Simulation summary

Task: estimate the r2SCAN with semicore states result for an O atom (bonded to 3 In at 2.04 to 2.11 Å) (the higher in coupling of 2 such) in amorphous In2O3 (defect-free, quenched sample 7) (remark: such values missed their lab check; a learned potential made the glass).
Answer: C_Q(¹⁷O) 6.19 MHz

Q: What does rev-vdW-DF2 give for the reaction H2O* → OH* + H* on Ru(0001) precovered with 2.9 tmm per nm² (1.02 nm² cell, tmm: trimethylenemethane) (remark: this method missed its lab check on clean surfaces' barriers)?
A: The activation energy from the adsorbed reactant is 0.56 eV, the activation energy of the reverse reaction from the separately adsorbed products is 1.06 eV and the apparent activation energy relative to the gas-phase reactant is 0.38 eV.

Task: estimate the transition-state theory with Eckart tunneling on ωB97M-V//ωB97X-D3(BJ) result for the gas-phase ligand exchange BBr3 + Al(N(CH3)2)3 → BBr2N(CH3)2 + Al(N(CH3)2)2Br (remark: not checked against measurements; in ωB97M-V at 300 °C it's limited by collisions, so only an upper bound; overstated, as the saddle lies below the reactants; the pair may be trapped as a complex).
Answer: log10 of the ratio of reaction rate to collision rate at 100 °C in the high-pressure limit 0.0, log10 of the ratio of reaction rate to collision rate at 200 °C in the high-pressure limit 0.0, log10 of the ratio of reaction rate to collision rate at 300 °C in the high-pressure limit 0.0 and log10 of the ratio of reaction rate to collision rate at 400 °C in the high-pressure limit 0.0

Task: estimate the optB88-vdW on rev-vdW-DF2 geometries result for an ordered monolayer of the carboxylic acid C3H6O2 (R-COOH → RCOO* + H*, R = ethyl, H* on a surface anion) on uncovered (110) surface of SnO2 with the rutile structure (packing density 2.33 molecules/nm², 1 per supercell) (remark: not checked against measurements; sensitive to the slab's thickness).
Answer: average reaction energy per adsorbate (uncoated surface and gas as reference, negative = favourable) -2.76 eV

Task: estimate the PBEsol on HSE06 geometries result for Re replacing Ga in monoclinic Ga2O3 (charge +3, spin 1/2, on the Ga site with 6 O at a mean 2.00 Å, about Cs symmetry, nucleus: Ga with 4 O at 1.80 to 1.99 Å, 3.44 Å from the atom with the most spin) (remark: the isotropic part lacks core polarization).
Answer: A_iso(⁶⁹Ga) 6.18 MHz and ⁶⁹Ga anisotropic hyperfine parameter b (A∥ = a + 2b) 0.39 MHz

Task: estimate the DFT-HSE06 result for a pair made of Sc replacing Hf and Si replacing Hf in baddeleyite-type HfO2 (charge 0, spin 1/2, about C1 symmetry, nucleus: Sc with 6 O at 2.05 to 2.27 Å, part of the defect, 3.04 Å from the atom with the most spin) (remark: transition-metal guests' couplings missed their lab check; a lower, rearranged state exists).
Answer: scandium-45 isotropic hyperfine constant 0.36 MHz and axial ⁴⁵Sc HFC parameter b (A∥ = A_iso + 2b) 0.79 MHz

Q: What does DD-RSH-CAM give for Au replacing In in cubic InAl3As4 (P-43m) (ordered alloy)?
A: The full width at half maximum of the emission band at 300 K for hole capture at charge -2 is 0.23 eV.

Task: estimate the rev-vdW-DF2 with HSE06 band edges result for Br replacing F in rhombohedral AlF3 (Δμi = 0 for all elements, relative to the elemental phases) (remark: not checked against measurements).
Answer: formation energy for EF in the middle of the band gap 5.66 eV and equilibrium charge state for a mid-gap Fermi level 0.00 e

Task: estimate the rev-vdW-DF2 result for the reaction TiBr4* + SiCl3* → TiBr3* + SiBrCl3* on Si/Ti-terminated C54-TiSi2(131) (axes a < b < c) (remark: this method missed its lab check; further bonds break past the saddle; the top lies below the separated reactants or products).
Answer: transition-state energy relative to the separately adsorbed reactants 0.42 eV

Q: What does r2SCAN+rVV10 on r2SCAN geometries give for a single interstitial La atom in a-Nb2O5 (in charge state +3, EF = (E_VBM + E_CBM)/2, averaged over the most favourable site per cell) (remark: not checked against measurements; a learned potential made the glass; the glass settled further in some cells)?
A: The solution energy referenced to bulk La is -9.07 eV and the E_sol vs. isolated La atom is -13.29 eV.

Q: What does binary-encounter-Bethe (BEB) theory on G0W0 levels//ωB97X-D3(BJ) give for gaseous TaCl4(dmae) (name: tetrachloro(2-dimethylaminoethoxo)tantalum) (remark: not checked against measurements)?
A: The Maxwellian electron-impact ionization rate coefficient at Te = 2 eV is 6.7e-16 m³/s, the Maxwellian electron-impact ionization rate coefficient at Te = 3 eV is 6.2e-15 m³/s, the Maxwellian electron-impact ionization rate coefficient at Te = 5 eV is 4.3e-14 m³/s and the Maxwellian electron-impact ionization rate coefficient at Te = 10 eV is 2.3e-13 m³/s.

Task: estimate the r2SCAN-D4/SMD//B3LYP-D4 result for the wet-etch step in which aqueous F⁻ breaks the Ge-Si bond of the SiGe cluster model GeH2(SiH3)-SiH3 (without additional explicit water molecules, etchant 1 mol L⁻¹, direct path (no adduct)) (remark: this method missed its lab check; no saddle was found, so a constrained structure stands in for it; with so few waters the separated reactants lie too high, so the etchant seems too reactive).
Answer: ΔGTS vs. isolated reactants (Ge–F formation + Ge–Si scission, T = 25 °C) 96.5 kJ mol⁻¹

Task: estimate the PBEsol on HSE06 geometries result for a pair made of Si replacing Hf and W replacing Hf in HfZrO4 (Pc) (polar orthorhombic phase, Hf and Zr in alternate (001) planes, charge +1, spin 1/2, about C1 symmetry, nucleus: W with 7 O at 1.87 to 2.36 Å, part of the defect and with the most spin) (remark: transition-metal guests' couplings missed their lab check; much of the isotropic part may be the PAW potential's error; the PAW potential made test molecules' isotropic parts too large; the orbital term is left out, and may be large; the isotropic part lacks core polarization).
Answer: A_iso(¹⁸³W) -114 MHz

Q: What does r2SCAN+rVV10 give for the reaction Si-O + HBr → Si-Br + H-O of one molecule with one Si-O bond in amorphous Hf2Si2O5N2 network (at one representative 1.68 Å bond, attacked Si coordinated to 2 O and 2 N, leaving O coordinated to 1 Si and 2 Hf at 92° and 127° to that bond) (remark: a learned potential made the glass; other bonds change too; the molecule falls apart with no barrier; the attacked bond doesn't fully break)?
A: The ZPE correction to ΔE_rxn (relative to the separated gas molecule and glass) is 0.15 eV.

Q: What does PBE0-D3(BJ)//ωB97X-D3(BJ) give for SiH3N(CH3)2 + Si2Cl6 → SiH3SiCl3 + SiCl3N(CH3)2 (silylation, gas phase) (remark: not checked against measurements)?
A: The ΔH‡(298 K) relative to separated reactants on the singlet surface is 107.1 kJ mol⁻¹.

Task: estimate the LAK on r2SCAN geometries result for beryllium-doped AlSb (F-43m) with a dopant concentration of 2.7×10²⁰ atoms/cm³ (1.56% of the aluminum replaced) (periodic doping, neutral charge state, lattice vectors held at pristine r2SCAN+rVV10 values, SOC off) (remark: not checked against measurements).
Answer: EV − EF 0.114 eV and energy difference between the conduction band edge and the Fermi level (Ec − EF) 1.741 eV